Relaxed structures from a DFT study of Mo substituting for Ti at the (131) twin boundary in C54 TiSi2

They can include metastable forms and reference structures, such as a clean host or a free molecule. Learned potentials proposed many of the starting structures, and made any amorphous part.

A periodic cell (MoSi96Ti47), relaxed in r2SCAN with the first 24 atoms held:
144
Lattice="6.2638 7.4844 0 -3.5063 7.4844 0 0 0 27.4326" pbc="T T T"
Ti 1.402 2.964 0.413
Si 0.336 5.353 0.404
Si -0.906 8.06 0.448
Si 3.979 8.061 0.448
Ti 2.78 10.448 0.413
Si 1.715 12.837 0.404
Si 0.205 0.773 0.925
Si 1.583 8.257 0.925
Ti -2.142 5.871 0.962
Ti 2.743 5.87 0.962
Si -1.057 3.393 1.124
Si 0.322 10.877 1.124
Si 1.327 4.375 25.55
Ti 0.109 6.912 25.626
Ti 4.994 6.912 25.626
Si 2.706 11.86 25.55
Si -0.995 9.371 25.68
Si 3.89 9.371 25.68
Si -2.344 6.435 25.895
Si 2.541 6.435 25.895
Si 0.037 1.687 26.008
Si 1.417 9.171 26.008
Ti -1.098 4.062 26.09
Ti 0.281 11.545 26.09
Ti 0.243 6.971 2.625
Ti 5.129 6.971 2.624
Si 1.445 4.498 2.732
Si -0.93 9.429 2.666
Si 3.955 9.428 2.666
Si 2.824 11.982 2.731
Ti 0.141 2.372 3.237
Si -1.006 4.828 3.233
Si 3.88 4.828 3.232
Ti 1.52 9.856 3.237
Si -2.205 7.365 3.297
Si 2.68 7.364 3.297
Ti 2.59 3.512 4.991
Si 1.412 5.986 4.968
Si 0.258 8.515 5.013
Si 5.143 8.514 5.013
Ti 3.968 10.996 4.991
Si 2.791 13.471 4.967
Ti -1.033 6.376 5.541
Ti 3.852 6.376 5.54
Si -2.19 8.849 5.509
Si 2.695 8.848 5.51
Si 0.147 3.895 5.574
Si 1.527 11.38 5.572
Si -1.134 2.492 7.215
Si 0.245 9.978 7.218
Si -2.301 5.032 7.299
Si 2.585 5.033 7.3
Ti -3.461 7.505 7.268
Ti 1.423 7.507 7.273
Ti 1.306 2.891 7.837
Si 0.138 5.375 7.803
Ti 2.685 10.376 7.84
Si 1.513 12.858 7.801
Si -1.021 7.899 7.868
Si 3.864 7.896 7.867
Ti -1.134 4.02 9.533
Si -2.293 6.501 9.527
Si 2.592 6.504 9.531
Ti 0.242 11.508 9.543
Si 0.016 1.532 9.559
Si 1.394 9.015 9.56
Si 1.307 4.408 10.124
Ti 5.028 6.876 10.149
Si -1.062 9.374 10.063
Si 3.83 9.373 10.059
Si 2.692 11.893 10.124
Ti 0.143 6.881 10.158
Si 0.046 3.101 11.839
Ti -2.257 8.05 11.924
Ti 2.634 8.07 11.925
Si 1.421 10.594 11.861
Si -1.136 5.594 11.972
Si 3.743 5.596 11.952
Si 0.194 8.529 12.183
Si 5.086 8.525 12.172
Si 2.705 13.276 12.247
Si 1.338 5.797 12.297
Ti 2.468 3.421 12.367
Ti 3.854 10.91 12.364
Si 1.049 2.14 14.125
Ti -0.018 4.529 14.124
Si 2.424 9.618 14.139
Mo 1.375 12.051 14.115
Si -1.222 6.904 14.164
Si 3.65 6.927 14.161
Si 1.177 6.714 14.643
Si 2.559 14.243 14.599
Ti 0.018 9.099 14.677
Ti 4.896 9.109 14.67
Si 2.457 4.093 14.842
Si 3.813 11.572 14.844
Ti -2.369 7.994 16.34
Ti 2.516 8 16.338
Si -0.058 2.981 16.447
Si -1.196 5.541 16.381
Si 3.703 5.549 16.397
Si 1.324 10.468 16.45
Ti 1.251 5.115 16.938
Si -1.121 10.143 16.927
Si 3.769 10.15 16.936
Si 0.078 7.603 17.009
Si 4.968 7.609 17.002
Ti 2.627 12.597 16.969
Si -0.031 1.502 18.677
Ti -1.21 3.972 18.7
Si -2.382 6.457 18.731
Si 2.498 6.455 18.727
Si 1.346 8.983 18.679
Ti 0.173 11.462 18.689
Si 0.064 6.118 19.217
Si 4.951 6.122 19.225
Ti -1.094 8.595 19.245
Ti 3.79 8.595 19.244
Si 1.234 3.592 19.283
Si 2.613 11.074 19.291
Si 2.51 4.994 20.925
Si 3.888 12.477 20.928
Ti 1.33 7.463 20.975
Ti 6.215 7.464 20.98
Si 0.168 9.938 21.006
Si 5.052 9.935 21.011
Si 1.236 2.108 21.511
Ti 0.069 4.593 21.544
Si 2.613 9.591 21.514
Ti 1.448 12.078 21.547
Si -1.109 7.072 21.58
Si 3.774 7.072 21.582
Ti 2.506 3.461 23.24
Si 0.16 8.464 23.245
Si 5.045 8.465 23.246
Ti 3.884 10.945 23.241
Si 1.354 5.948 23.274
Si 2.733 13.433 23.275
Si 0.06 3.074 23.835
Si -1.078 5.589 23.771
Si 3.807 5.589 23.772
Si 1.438 10.557 23.836
Ti -2.277 8.087 23.865
Ti 2.608 8.086 23.866

A periodic cell (MoSi96Ti47), relaxed in r2SCAN with the first 24 atoms held:
144
Lattice="6.2638 7.4844 0 -3.5063 7.4844 0 0 0 27.4326" pbc="T T T"
Ti 1.402 2.964 0.413
Si 0.336 5.353 0.404
Si -0.906 8.06 0.448
Si 3.979 8.061 0.448
Ti 2.78 10.448 0.413
Si 1.715 12.837 0.404
Si 0.205 0.773 0.925
Si 1.583 8.257 0.925
Ti -2.142 5.871 0.962
Ti 2.743 5.87 0.962
Si -1.057 3.393 1.124
Si 0.322 10.877 1.124
Si 1.327 4.375 25.55
Ti 0.109 6.912 25.626
Ti 4.994 6.912 25.626
Si 2.706 11.86 25.55
Si -0.995 9.371 25.68
Si 3.89 9.371 25.68
Si -2.344 6.435 25.895
Si 2.541 6.435 25.895
Si 0.037 1.687 26.008
Si 1.417 9.171 26.008
Ti -1.098 4.062 26.09
Ti 0.281 11.545 26.09
Ti 0.257 6.976 2.624
Ti 5.143 6.977 2.624
Si 1.458 4.505 2.732
Si -0.917 9.435 2.668
Si 3.968 9.434 2.667
Si 2.837 11.989 2.732
Ti 0.156 2.381 3.227
Si -0.989 4.837 3.224
Si 3.897 4.837 3.221
Ti 1.535 9.865 3.225
Si -2.189 7.373 3.288
Si 2.695 7.373 3.287
Ti 2.618 3.528 4.983
Si 1.44 6.002 4.959
Si 0.288 8.53 5.005
Si 5.174 8.529 5.006
Ti 3.997 11.013 4.988
Si 2.821 13.488 4.961
Ti -1.002 6.397 5.53
Ti 3.883 6.394 5.523
Si -2.157 8.869 5.5
Si 2.729 8.866 5.493
Si 0.178 3.915 5.563
Si 1.555 11.398 5.556
Si -1.085 2.516 7.209
Ti 1.465 7.529 7.249
Si 0.29 9.997 7.204
Si -2.254 5.061 7.295
Si 2.628 5.058 7.283
Ti -3.416 7.529 7.255
Ti 1.355 2.918 7.823
Si 0.186 5.406 7.795
Si 3.906 7.915 7.841
Ti 2.733 10.403 7.807
Si 1.562 12.889 7.781
Si -0.975 7.921 7.858
Si 0.081 1.568 9.549
Ti -1.085 4.055 9.511
Si -2.238 6.541 9.526
Si 2.635 6.524 9.501
Si 1.46 9.052 9.533
Ti 0.291 11.537 9.502
Si 3.903 9.423 10.029
Si 1.361 4.44 10.114
Si -0.984 9.415 10.064
Si 2.744 11.933 10.1
Ti 0.198 6.931 10.194
Ti 5.073 6.917 10.158
Si 1.459 10.617 11.739
Si 0.085 3.14 11.794
Ti 2.743 8.053 11.79
Si 3.78 5.594 11.947
Ti -2.157 8.074 11.877
Si -1.106 5.599 11.964
Si 5.173 8.568 12.209
Si 1.374 5.832 12.328
Si 0.334 8.589 12.319
Si 2.743 13.304 12.313
Ti 2.511 3.426 12.385
Ti 3.873 10.912 12.38
Si 2.304 9.485 14.017
Si 0.981 2.088 14.079
Ti -0.038 4.508 14.132
Si 3.579 6.924 14.13
Ti 1.327 11.969 14.114
Si -1.298 6.897 14.189
Si 1.116 6.692 14.709
Ti 4.83 9.073 14.713
Si 2.486 14.182 14.687
Mo -0.072 9.074 14.792
Si 2.4 4.033 14.863
Si 3.769 11.505 14.856
Si -0.102 2.958 16.447
Si -1.246 5.507 16.375
Si 3.646 5.516 16.366
Ti -2.434 7.962 16.387
Ti 2.467 7.969 16.374
Si 1.264 10.421 16.472
Si 3.72 10.11 16.947
Ti 2.569 12.569 16.95
Ti 1.197 5.096 16.96
Si 0.019 7.576 17.029
Si 4.908 7.575 17.033
Si -1.187 10.107 16.981
Si -0.078 1.475 18.69
Ti -1.249 3.947 18.704
Si -2.43 6.421 18.736
Si 2.463 6.43 18.732
Si 1.307 8.967 18.684
Ti 0.132 11.433 18.702
Si 0.026 6.086 19.245
Si 4.908 6.094 19.233
Si 1.195 3.566 19.301
Ti -1.14 8.563 19.266
Ti 3.75 8.568 19.27
Si 2.572 11.049 19.3
Si 2.482 4.975 20.933
Si 3.861 12.46 20.933
Ti 1.305 7.448 20.982
Ti 6.188 7.445 20.985
Si 0.139 9.921 21.013
Si 5.024 9.92 21.019
Si 1.208 2.092 21.525
Si 2.588 9.578 21.526
Ti 0.043 4.577 21.555
Si -1.136 7.056 21.591
Si 3.749 7.054 21.591
Ti 1.421 12.062 21.556
Ti 2.491 3.451 23.246
Si 0.146 8.455 23.25
Ti 3.871 10.934 23.249
Si 1.34 5.938 23.278
Si 5.03 8.454 23.251
Si 2.718 13.423 23.279
Si 0.047 3.066 23.841
Si -1.09 5.582 23.778
Si 3.795 5.582 23.778
Si 1.425 10.551 23.841
Ti -2.29 8.079 23.872
Ti 2.594 8.08 23.871

A periodic cell (MoSi96Ti47), relaxed in r2SCAN with the first 24 atoms held:
144
Lattice="6.2638 7.4844 0 -3.5063 7.4844 0 0 0 27.4326" pbc="T T T"
Ti 1.402 2.964 0.413
Si 0.336 5.353 0.404
Si -0.906 8.06 0.448
Si 3.979 8.061 0.448
Ti 2.78 10.448 0.413
Si 1.715 12.837 0.404
Si 0.205 0.773 0.925
Si 1.583 8.257 0.925
Ti -2.142 5.871 0.962
Ti 2.743 5.87 0.962
Si -1.057 3.393 1.124
Si 0.322 10.877 1.124
Si 1.327 4.375 25.55
Ti 0.109 6.912 25.626
Ti 4.994 6.912 25.626
Si 2.706 11.86 25.55
Si -0.995 9.371 25.68
Si 3.89 9.371 25.68
Si -2.344 6.435 25.895
Si 2.541 6.435 25.895
Si 0.037 1.687 26.008
Si 1.417 9.171 26.008
Ti -1.098 4.062 26.09
Ti 0.281 11.545 26.09
Ti 0.244 6.97 2.626
Ti 5.129 6.971 2.626
Si 1.445 4.498 2.733
Si -0.93 9.429 2.665
Si 3.954 9.429 2.665
Si 2.823 11.982 2.732
Ti 0.14 2.372 3.237
Si -1.005 4.827 3.233
Si 3.879 4.829 3.232
Ti 1.52 9.857 3.238
Si -2.204 7.363 3.295
Si 2.682 7.365 3.296
Ti 2.591 3.513 4.992
Si 1.414 5.988 4.966
Si 0.259 8.511 5.011
Si 5.146 8.513 5.009
Ti 3.968 10.995 4.993
Si 2.793 13.471 4.963
Ti -1.032 6.375 5.538
Ti 3.856 6.377 5.546
Si -2.187 8.849 5.505
Si 2.692 8.847 5.507
Si 0.149 3.897 5.572
Si 1.526 11.374 5.564
Si -1.133 2.494 7.219
Si 0.245 9.975 7.209
Si -2.299 5.038 7.3
Si 2.579 5.033 7.309
Ti -3.463 7.503 7.263
Ti 1.427 7.502 7.274
Ti 1.305 2.882 7.832
Si 0.137 5.366 7.795
Si 3.863 7.904 7.848
Ti 2.683 10.376 7.839
Si 1.518 12.856 7.797
Si -1.024 7.9 7.864
Ti -1.147 4.019 9.53
Si -2.299 6.478 9.508
Si 2.596 6.491 9.499
Ti 0.239 11.5 9.524
Si 0.003 1.559 9.582
Si 1.391 9.014 9.561
Si 1.307 4.412 10.121
Si -1.066 9.366 10.057
Si 3.811 9.384 10.061
Si 2.681 11.891 10.121
Ti 0.142 6.884 10.151
Mo 5.029 6.891 10.16
Si 0.043 3.097 11.829
Si 1.415 10.595 11.842
Ti -2.253 8.065 11.927
Ti 2.623 8.074 11.927
Si -1.145 5.604 11.955
Si 3.744 5.615 11.989
Si 0.193 8.531 12.179
Si 5.082 8.529 12.168
Si 1.333 5.805 12.274
Si 2.722 13.288 12.294
Ti 2.469 3.433 12.362
Ti 3.845 10.912 12.363
Si 1.062 2.148 14.132
Ti -0.02 4.529 14.119
Si 2.434 9.625 14.129
Ti 1.364 12.02 14.117
Si -1.208 6.918 14.168
Si 3.676 6.918 14.168
Si 1.184 6.718 14.633
Si 2.561 14.203 14.644
Ti 0.032 9.109 14.671
Ti 4.915 9.104 14.662
Si 2.445 4.107 14.83
Si 3.82 11.588 14.829
Ti -2.365 8.005 16.334
Ti 2.52 8.003 16.335
Si -0.061 2.992 16.442
Si -1.193 5.544 16.38
Si 3.695 5.543 16.386
Si 1.319 10.477 16.442
Ti 1.243 5.118 16.943
Si -1.117 10.149 16.94
Si 3.768 10.146 16.941
Si 0.083 7.611 17.006
Si 4.968 7.609 17.007
Ti 2.623 12.6 16.95
Si -0.031 1.502 18.677
Ti -1.21 3.975 18.7
Si -2.385 6.458 18.726
Si 2.499 6.457 18.725
Si 1.348 8.986 18.678
Ti 0.169 11.46 18.702
Si 0.062 6.122 19.218
Si 4.947 6.123 19.219
Ti -1.093 8.596 19.248
Ti 3.792 8.595 19.247
Si 1.232 3.592 19.282
Si 2.611 11.075 19.284
Si 2.509 4.994 20.927
Si 3.887 12.478 20.926
Ti 1.329 7.464 20.978
Ti 6.215 7.464 20.979
Si 0.167 9.938 21.011
Si 5.052 9.938 21.01
Si 1.236 2.108 21.512
Ti 0.068 4.595 21.545
Si 2.614 9.592 21.513
Ti 1.447 12.079 21.545
Si -1.11 7.072 21.58
Si 3.774 7.072 21.58
Ti 2.505 3.461 23.241
Si 0.159 8.465 23.245
Si 5.044 8.465 23.245
Ti 3.884 10.945 23.241
Si 1.354 5.949 23.274
Si 2.733 13.433 23.274
Si 0.059 3.074 23.835
Si -1.079 5.59 23.771
Si 3.806 5.59 23.772
Si 1.438 10.558 23.836
Ti -2.277 8.087 23.866
Ti 2.608 8.087 23.866

A periodic cell (MoSi96Ti47), relaxed in r2SCAN with the first 24 atoms held:
144
Lattice="6.2638 7.4844 0 -3.5063 7.4844 0 0 0 27.4326" pbc="T T T"
Ti 1.402 2.964 0.413
Si 0.336 5.353 0.404
Si -0.906 8.06 0.448
Si 3.979 8.061 0.448
Ti 2.78 10.448 0.413
Si 1.715 12.837 0.404
Si 0.205 0.773 0.925
Si 1.583 8.257 0.925
Ti -2.142 5.871 0.962
Ti 2.743 5.87 0.962
Si -1.057 3.393 1.124
Si 0.322 10.877 1.124
Si 1.327 4.375 25.55
Ti 0.109 6.912 25.626
Ti 4.994 6.912 25.626
Si 2.706 11.86 25.55
Si -0.995 9.371 25.68
Si 3.89 9.371 25.68
Si -2.344 6.435 25.895
Si 2.541 6.435 25.895
Si 0.037 1.687 26.008
Si 1.417 9.171 26.008
Ti -1.098 4.062 26.09
Ti 0.281 11.545 26.09
Ti 0.246 6.973 2.625
Ti 5.131 6.973 2.624
Si 1.448 4.501 2.732
Si -0.927 9.431 2.667
Si 3.958 9.431 2.667
Si 2.826 11.985 2.732
Ti 0.144 2.375 3.234
Si -1.002 4.83 3.23
Si 3.883 4.83 3.23
Ti 1.523 9.859 3.234
Si -2.202 7.367 3.296
Si 2.683 7.367 3.296
Ti 2.596 3.517 4.99
Si 1.418 5.992 4.967
Si 0.264 8.521 5.012
Si 5.149 8.52 5.013
Ti 3.974 11.002 4.991
Si 2.796 13.477 4.967
Ti -1.026 6.383 5.538
Ti 3.858 6.383 5.539
Si -2.183 8.855 5.507
Si 2.702 8.855 5.507
Si 0.154 3.902 5.571
Si 1.532 11.386 5.571
Si -1.124 2.5 7.215
Si 0.254 9.984 7.214
Si -2.289 5.041 7.3
Si 2.595 5.039 7.299
Ti -3.453 7.513 7.268
Ti 1.432 7.513 7.267
Ti 1.316 2.899 7.835
Si 0.149 5.384 7.801
Ti 2.695 10.384 7.832
Si 1.526 12.868 7.802
Si -1.012 7.906 7.867
Si 3.872 7.906 7.866
Ti -1.124 4.033 9.53
Si -2.284 6.513 9.532
Si 2.601 6.512 9.534
Ti 0.254 11.515 9.53
Si 0.026 1.544 9.557
Si 1.406 9.03 9.558
Si 1.323 4.419 10.124
Si -1.046 9.384 10.061
Si 3.84 9.39 10.058
Si 2.7 11.904 10.124
Ti 0.152 6.892 10.155
Ti 5.037 6.89 10.158
Si 0.052 3.113 11.839
Si 1.43 10.599 11.83
Ti -2.233 8.066 11.92
Ti 2.653 8.064 11.901
Si -1.131 5.605 11.974
Si 3.754 5.602 11.969
Si 0.223 8.539 12.192
Si 5.102 8.542 12.182
Si 1.342 5.806 12.296
Si 2.72 13.289 12.295
Ti 2.476 3.428 12.38
Ti 3.854 10.915 12.382
Si 1.035 2.135 14.132
Ti -0.027 4.526 14.129
Si 2.41 9.613 14.115
Ti 1.348 12.016 14.137
Si -1.221 6.91 14.176
Si 3.653 6.921 14.17
Si 2.548 14.214 14.641
Si 1.177 6.714 14.658
Ti 0.008 9.101 14.695
Ti 4.891 9.112 14.684
Si 2.433 4.082 14.845
Si 3.812 11.574 14.847
Si 3.685 5.558 16.349
Ti -2.368 8.003 16.35
Ti 2.511 8.002 16.348
Si -1.198 5.558 16.365
Si -0.063 2.967 16.478
Si 1.31 10.48 16.451
Si -1.115 10.136 16.95
Mo 1.237 5.103 16.961
Si 0.075 7.615 17.019
Si 4.957 7.603 17.02
Si 3.759 10.152 16.95
Ti 2.613 12.595 16.958
Si -0.042 1.503 18.681
Ti -1.215 3.966 18.708
Si -2.389 6.449 18.724
Si 1.343 8.979 18.691
Ti 0.162 11.454 18.706
Si 2.486 6.434 18.757
Si 0.042 6.116 19.235
Si 4.941 6.112 19.219
Ti 3.781 8.586 19.25
Si 1.228 3.586 19.287
Ti -1.099 8.59 19.252
Si 2.606 11.067 19.293
Si 2.507 4.992 20.929
Si 3.878 12.472 20.93
Ti 1.325 7.453 20.972
Ti 6.211 7.456 20.976
Si 0.162 9.93 21.016
Si 5.042 9.926 21.015
Si 1.232 2.094 21.524
Ti 0.061 4.585 21.542
Si 2.609 9.585 21.515
Ti 1.443 12.072 21.547
Si -1.114 7.066 21.587
Si 3.77 7.066 21.585
Ti 2.502 3.459 23.239
Si 0.158 8.461 23.246
Si 5.042 8.462 23.247
Ti 3.88 10.941 23.241
Si 1.348 5.945 23.273
Si 2.728 13.429 23.277
Si 0.056 3.072 23.836
Si -1.083 5.586 23.773
Si 3.803 5.588 23.773
Si 1.436 10.555 23.837
Ti -2.28 8.084 23.864
Ti 2.606 8.083 23.866

A periodic cell (MoSi96Ti47), relaxed in r2SCAN with the first 24 atoms held:
144
Lattice="6.2638 7.4844 0 -3.5063 7.4844 0 0 0 27.4326" pbc="T T T"
Ti 1.402 2.964 0.413
Si 0.336 5.353 0.404
Si -0.906 8.06 0.448
Si 3.979 8.061 0.448
Ti 2.78 10.448 0.413
Si 1.715 12.837 0.404
Si 0.205 0.773 0.925
Si 1.583 8.257 0.925
Ti -2.142 5.871 0.962
Ti 2.743 5.87 0.962
Si -1.057 3.393 1.124
Si 0.322 10.877 1.124
Si 1.327 4.375 25.55
Ti 0.109 6.912 25.626
Ti 4.994 6.912 25.626
Si 2.706 11.86 25.55
Si -0.995 9.371 25.68
Si 3.89 9.371 25.68
Si -2.344 6.435 25.895
Si 2.541 6.435 25.895
Si 0.037 1.687 26.008
Si 1.417 9.171 26.008
Ti -1.098 4.062 26.09
Ti 0.281 11.545 26.09
Ti 0.247 6.972 2.624
Ti 5.132 6.973 2.624
Si 1.448 4.5 2.732
Si -0.927 9.43 2.667
Si 3.958 9.43 2.667
Si 2.827 11.985 2.732
Ti 0.145 2.374 3.233
Si -1.001 4.83 3.229
Si 3.884 4.831 3.23
Ti 1.524 9.859 3.234
Si -2.201 7.366 3.295
Si 2.684 7.367 3.295
Ti 2.597 3.516 4.99
Si 1.42 5.992 4.966
Si 0.266 8.519 5.011
Si 5.151 8.519 5.011
Ti 3.976 11 4.989
Si 2.799 13.476 4.966
Ti -1.024 6.382 5.537
Ti 3.861 6.383 5.538
Si -2.18 8.854 5.505
Si 2.704 8.854 5.506
Si 0.155 3.901 5.569
Si 1.534 11.385 5.569
Si -1.12 2.499 7.214
Si 0.259 9.983 7.213
Si -2.287 5.039 7.297
Si 2.598 5.039 7.298
Ti -3.449 7.512 7.265
Ti 1.436 7.513 7.266
Ti 1.32 2.898 7.829
Si 0.151 5.384 7.8
Ti 2.698 10.382 7.832
Si 1.53 12.867 7.8
Si -1.008 7.905 7.863
Si 3.876 7.904 7.866
Ti -1.12 4.032 9.529
Si -2.28 6.511 9.525
Si 2.606 6.514 9.533
Ti 0.257 11.514 9.526
Si 0.031 1.544 9.554
Si 1.409 9.029 9.557
Si 1.326 4.419 10.12
Si -1.044 9.387 10.057
Si 3.843 9.386 10.062
Si 2.703 11.903 10.119
Ti 0.156 6.891 10.156
Ti 5.042 6.891 10.161
Si 0.054 3.114 11.813
Si 1.428 10.608 11.825
Si -1.128 5.585 11.943
Ti -2.228 8.056 11.908
Ti 2.657 8.063 11.914
Si 3.752 5.601 11.973
Si 5.11 8.545 12.194
Si 0.227 8.552 12.182
Si 1.339 5.807 12.304
Si 2.727 13.284 12.291
Ti 2.47 3.424 12.386
Ti 3.856 10.909 12.376
Si 1.012 2.096 14.122
Ti -0.032 4.514 14.126
Si 2.402 9.62 14.115
Ti 1.354 12.014 14.134
Si -1.23 6.918 14.165
Si 3.656 6.908 14.172
Si 2.544 14.223 14.629
Si 1.151 6.707 14.66
Ti -0.002 9.1 14.686
Ti 4.87 9.104 14.691
Si 2.423 4.071 14.845
Si 3.799 11.583 14.83
Ti 2.502 8 16.334
Si -0.083 2.98 16.443
Si -1.21 5.535 16.375
Si 3.674 5.537 16.37
Mo -2.38 7.99 16.371
Si 1.298 10.461 16.449
Ti 1.22 5.102 16.949
Si -1.14 10.147 16.93
Si 3.749 10.136 16.942
Si 0.066 7.578 17.037
Si 4.949 7.593 17.041
Ti 2.605 12.598 16.951
Si -0.041 1.505 18.69
Ti -1.221 3.968 18.697
Si -2.395 6.447 18.726
Si 2.489 6.441 18.731
Si 1.336 8.98 18.689
Ti 0.157 11.444 18.703
Si 0.053 6.119 19.221
Si 4.933 6.112 19.215
Ti 3.784 8.586 19.249
Si 1.223 3.584 19.284
Ti -1.102 8.584 19.262
Si 2.601 11.068 19.291
Si 2.503 4.989 20.928
Si 3.881 12.467 20.935
Ti 1.325 7.456 20.982
Ti 6.214 7.459 20.971
Si 0.162 9.933 21.018
Si 5.043 9.93 21.014
Si 1.233 2.103 21.519
Ti 0.062 4.589 21.544
Si 2.609 9.585 21.515
Ti 1.442 12.075 21.546
Si -1.114 7.067 21.588
Si 3.771 7.068 21.582
Ti 2.502 3.458 23.243
Si 0.157 8.461 23.248
Si 5.042 8.463 23.247
Ti 3.881 10.942 23.239
Si 1.351 5.944 23.274
Si 2.73 13.43 23.275
Si 0.057 3.072 23.837
Si -1.082 5.587 23.773
Si 3.803 5.588 23.772
Si 1.436 10.557 23.837
Ti -2.28 8.085 23.866
Ti 2.605 8.084 23.866

A periodic cell (MoSi96Ti47), relaxed in r2SCAN with the first 24 atoms held:
144
Lattice="6.2638 7.4844 0 -3.5063 7.4844 0 0 0 27.4326" pbc="T T T"
Ti 1.402 2.964 0.413
Si 0.336 5.353 0.404
Si -0.906 8.06 0.448
Si 3.979 8.061 0.448
Ti 2.78 10.448 0.413
Si 1.715 12.837 0.404
Si 0.205 0.773 0.925
Si 1.583 8.257 0.925
Ti -2.142 5.871 0.962
Ti 2.743 5.87 0.962
Si -1.057 3.393 1.124
Si 0.322 10.877 1.124
Si 1.327 4.375 25.55
Ti 0.109 6.912 25.626
Ti 4.994 6.912 25.626
Si 2.706 11.86 25.55
Si -0.995 9.371 25.68
Si 3.89 9.371 25.68
Si -2.344 6.435 25.895
Si 2.541 6.435 25.895
Si 0.037 1.687 26.008
Si 1.417 9.171 26.008
Ti -1.098 4.062 26.09
Ti 0.281 11.545 26.09
Ti 0.246 6.972 2.625
Ti 5.131 6.973 2.625
Si 1.447 4.5 2.732
Si -0.929 9.429 2.666
Si 3.956 9.43 2.667
Si 2.825 11.985 2.733
Ti 0.143 2.373 3.234
Si -1.004 4.829 3.231
Si 3.881 4.83 3.23
Ti 1.521 9.858 3.235
Si -2.202 7.365 3.295
Si 2.683 7.366 3.295
Ti 2.594 3.516 4.99
Si 1.416 5.991 4.966
Si 0.261 8.518 5.012
Si 5.147 8.518 5.012
Ti 3.972 10.998 4.99
Si 2.796 13.474 4.966
Ti -1.028 6.382 5.541
Ti 3.857 6.381 5.539
Si -2.185 8.854 5.506
Si 2.699 8.851 5.507
Si 0.152 3.901 5.571
Si 1.531 11.383 5.571
Si -1.125 2.498 7.212
Si 0.253 9.982 7.215
Si -2.292 5.034 7.298
Si 2.596 5.039 7.297
Ti -3.455 7.512 7.268
Ti 1.429 7.512 7.273
Ti 1.317 2.897 7.835
Si 0.143 5.38 7.799
Ti 2.693 10.378 7.831
Si 1.526 12.864 7.796
Si -1.017 7.898 7.855
Si 3.872 7.904 7.864
Ti -1.125 4.026 9.533
Si -2.287 6.506 9.527
Si 2.597 6.513 9.537
Ti 0.248 11.515 9.534
Si 0.02 1.541 9.566
Si 1.4 9.037 9.569
Si 1.317 4.424 10.109
Ti 5.035 6.881 10.149
Si -1.052 9.385 10.064
Si 3.834 9.372 10.053
Si 2.695 11.899 10.117
Ti 0.145 6.893 10.155
Si 0.049 3.094 11.8
Si 1.424 10.564 11.823
Ti -2.263 8.046 11.89
Ti 2.618 8.062 11.919
Si -1.137 5.596 11.96
Si 3.747 5.634 11.987
Si 0.18 8.528 12.198
Si 5.082 8.531 12.176
Si 1.326 5.809 12.293
Si 2.713 13.272 12.291
Mo 2.473 3.453 12.353
Ti 3.854 10.915 12.376
Si 1.063 2.123 14.116
Ti -0.015 4.516 14.119
Si 2.434 9.622 14.135
Ti 1.364 12.007 14.123
Si -1.223 6.909 14.165
Si 3.673 6.911 14.176
Si 1.172 6.708 14.648
Si 2.562 14.191 14.643
Ti 0.031 9.095 14.685
Ti 4.919 9.101 14.667
Si 2.452 4.071 14.836
Si 3.825 11.576 14.841
Ti -2.368 7.995 16.339
Ti 2.515 7.993 16.336
Si -1.192 5.537 16.388
Si 3.693 5.539 16.374
Si 1.317 10.467 16.45
Si -0.061 2.979 16.45
Ti 1.243 5.109 16.939
Si -1.122 10.132 16.948
Si 3.764 10.136 16.943
Ti 2.62 12.595 16.945
Si 0.076 7.606 17.014
Si 4.963 7.605 17.013
Si -0.035 1.493 18.682
Ti -1.212 3.967 18.701
Si -2.389 6.448 18.73
Si 2.493 6.451 18.725
Si 1.344 8.978 18.682
Ti 0.165 11.452 18.697
Si 0.057 6.114 19.223
Si 4.942 6.115 19.218
Si 1.23 3.584 19.285
Ti -1.097 8.586 19.255
Ti 3.788 8.588 19.252
Si 2.607 11.07 19.284
Si 2.507 4.988 20.926
Si 3.885 12.473 20.927
Ti 1.327 7.458 20.978
Ti 6.211 7.459 20.978
Si 0.165 9.933 21.012
Si 5.049 9.933 21.011
Si 1.233 2.103 21.514
Ti 0.066 4.59 21.545
Si 2.612 9.587 21.514
Ti 1.445 12.074 21.546
Si -1.114 7.067 21.583
Si 3.772 7.067 21.582
Ti 2.503 3.458 23.241
Si 0.158 8.462 23.246
Si 5.044 8.461 23.246
Ti 3.882 10.942 23.242
Si 1.353 5.946 23.274
Si 2.732 13.431 23.274
Si 0.058 3.072 23.836
Si -1.079 5.587 23.773
Si 3.806 5.587 23.773
Si 1.437 10.556 23.836
Ti -2.278 8.085 23.867
Ti 2.607 8.085 23.866
